1. YPdPtSn (space group F$\bar{4}$3m): DFT (r2SCAN) electron occupation of the 5s subshell per tin atom 1.4, centre of gravity of the occupied Sn 5s states with respect to the Fermi energy -8.03 eV, electron occupation of the 5p subshell per tin atom 2.8, centre of gravity of the occupied Sn 5p states with respect to the Fermi energy -3.51 eV
2. Bi$_4$Ti$_3$O$_{12}$ (BIT) (space group Cc): DFT (r2SCAN) rate of change of the band gap with pressure 14.3 meV/GPa, calculated band-gap deformation potential dE_g/d ln V -1.17 eV, bulk modulus 81.6 GPa
3. Ba$_4$Bi$_3$O$_{10}$ (space group I4/mmm): DFT (r2SCAN) Re(ε) at 633 nm 1.8, absorptive part ε$_2$ of the complex permittivity for 633 nm light 0.12
4. Y$_3$Mg$_2$CrS$_8$ (space group R$\bar{3}$m): DFT (r2SCAN) d$_{NN}$(Mg–S) 2.41 angstrom, d$_{NN}$(Cr–S) 2.52 angstrom, d$_{NN}$(Y–S) 2.68 angstrom
5. Fr2KGdCl6 (space group Fm-3m): r²SCAN+rVV10 abs(m$_{spin}$) on Gd (SOC) 6.91 μB, total m$_s$ (with SOC) 6.97 μB per formula unit
6. NbRhPd2 (space group I4/mmm): DFT (r2SCAN) imaginary part of the interband dielectric function at 3 eV 35, imaginary part of the interband dielectric function at 5 eV 7.4
7. SrLa$_3$Ti$_4$O$_{12}$ (space group P1): r²SCAN+U electron occupation of the 5d subshell per lanthanum atom 1.1, occupied La 5d band center relative to the valence band maximum -5.36 eV, electron occupation of the 4f subshell per lanthanum atom 0.2, occupied La 4f band center relative to the valence band maximum -4.33 eV, electron occupation of the 3d subshell per titanium atom 2.1, occupied Ti 3d band center relative to the valence band maximum -4.12 eV
8. CaGaAl (space group C2/m): DFT (r2SCAN) shear modulus G 37.1 GPa, Young modulus 91.3 GPa, Poisson coefficient 0.23, mass density 3.50 g/cc, bulk modulus 56.1 GPa, universal elastic anisotropy (A$_U$) 0.63
9. Rh2Pt4Sb (space group C2/m): DFT (r2SCAN) Rh 4d contribution to N(E$_F$) in states per eV per Rh atom 1.28, Pt 5d contribution to N(E$_F$) in states per eV per Pt atom 1.04, Sb 5s contribution to N(E$_F$) in states per eV per Sb atom 0.055, Sb 5p contribution to N(E$_F$) in states per eV per Sb atom 0.16
10. Zr$_3$IrGa$_5$ (space group P$\bar{6}$2m): DFT (r2SCAN) mean Bader effective charge Q$_B$ of Zr 1.46 e, mean Bader effective charge Q$_B$ of Ir -1.75 e, mean Bader effective charge Q$_B$ of Ga -0.53 e
11. SiAs2 (space group C2/m): r²SCAN+rVV10 shifted to the HSE06 gap calculated offset of the absorption onset above the band gap 0.64 eV, photon energy hν at the 10 per micron onset of direct absorption 2.71 eV, α at 589 nm (direct transitions only) 4.4 per μm, ideal PCE at 0.5 μm absorber thickness (direct transitions only) 15.7 %
12. BaSr$_3$Zr$_4$Se$_{12}$ (space group Pm): r²SCAN+rVV10 mean Bader effective charge Q$_B$ of Ba 1.44 e, mean Bader effective charge Q$_B$ of Sr 1.53 e, mean Bader effective charge Q$_B$ of Zr 2.05 e, mean Bader effective charge Q$_B$ of Se -1.19 e